Simulation summary

TiPb₂S₆ in P-3m1, +0.75% biaxial strain in the (0001) plane / PBE+D3(BJ) / energy relative to the unstrained cell 0.931 meV/atom / mean in-plane stress, positive in tension 0.913 GPa
TaVCSi in R3m, +2.25% biaxial strain in the (0001) plane, other dimensions held / DFT (PBE) / density of states within about 0.2 eV of the Fermi level 0.888 states/eV per atom / mean Fermi velocity 3.512 10⁵ m/s / mean in-plane stress, positive in tension 8.219 GPa
Li₂FeO₃ in Cmc2₁ / r2SCAN+rVV10 (remark: doubtful: it includes the strain energy of another functional's geometry) / formation energy -1.83 eV/atom
Cr₂OTeI₂ in Pmm2 / DFT (PBE) / net magnetic moment 1.02 μB/atom